First-principles data

Task: estimate the DD-RSH-CAM result for Cu on Si's site in Si2CN4 (Aea2).
Answer: distance from the Cu atom to its nearest neighbour, N (charge +3) 1.89 Å, displacement of the Cu atom from the lattice site (charge +3) 1.04 Å, distance from the Cu atom to its nearest neighbour, N (charge +2) 1.91 Å, displacement of the Cu atom from the lattice site (charge +2) 1.59 Å, distance from the Cu atom to its nearest neighbour, N (charge +1) 1.90 Å and displacement of the Cu atom from the lattice site (charge +1) 1.48 Å